Simulation summary

When Cu$_{3}$In$_{2}$ (P$\bar{3}$m1) is calculated with r²SCAN+rVV10, the ΔH$_{f}$ is 0.0 eV per atom.
When Ti$_{2}$Cr (I4/mmm) is calculated with DFT (LDA) (remark: doubtful: it includes the strain energy of another functional's geometry), the ΔH$_{f}$ is 0.1 eV per atom.
We ran DFT (LDA) on SnCSi$_{6}$ (I2$_{1}$2$_{1}$2$_{1}$) (remark: doubtful: it includes the strain energy of another functional's geometry) and found that its ΔH$_{f}$ is 0.2 eV per atom.
When CaMg$_{2}$Cu$_{4}$ (I4/mmm) is calculated with DFT-r2SCAN, the ΔH$_{f}$ is -0.1 eV per atom.
We ran DFT-r2SCAN on Ga2S5 (I4/m) and found that its ΔH$_{f}$ is -0.4 eV per atom.
We ran DFT-HSE06 on SrPb$_{4}$S$_{5}$ (Immm) and found that its ΔH$_{f}$ is -0.9 eV per atom.
When Y$_{2}$ZnGa$_{3}$ (P3m1) is calculated with DFT-PBEsol, the ΔH$_{f}$ is -0.7 eV per atom.
When RbMn$_{5}$S$_{8}$ (C2/m) is calculated with DFT-PBEsol, the ΔH$_{f}$ is -0.7 eV per atom.
When Cs$_{2}$HgClBr$_{3}$ (Immm) is calculated with PET-OMAD-S+D3(BJ) (machine-learned potential), the ΔH$_{f}$ is -1.5 eV per atom.
We ran r²SCAN+SOC on RhAuIn$_{4}$ (P4/mmm) (remark: doubtful: it includes the strain energy of another functional's geometry) and found that its ΔH$_{f}$ is -0.4 eV per atom.
We ran rVV10 on Sb$_{2}$STe$_{2}$ (P2/m) (remark: doubtful: it includes the strain energy of another functional's geometry) and found that its ΔH$_{f}$ is -0.1 eV per atom.
We ran DFT-PBEsol on Sm$_{2}$CN$_{2}$O$_{2}$ (P$\bar{3}$m1) and found that its ΔH$_{f}$ is -1.9 eV per atom.
When Sc$_{3}$UCo$_{6}$Ge$_{2}$ (P3m1) is calculated with DFT-PBEsol, the ΔH$_{f}$ is -0.5 eV per atom.
We ran PET-OMAD-S (machine-learned potential) on InAl2 (P-3m1) and found that its ΔH$_{f}$ is 0.1 eV per atom.
We ran mBEEF on Hf$_{3}$Nb$_{3}$B$_{4}$ (Amm2) and found that its ΔH$_{f}$ is -0.6 eV per atom.
We ran DFT-PBEsol on AgAu3Sn4Sb4 (P-43m) and found that its ΔH$_{f}$ is 0.0 eV per atom.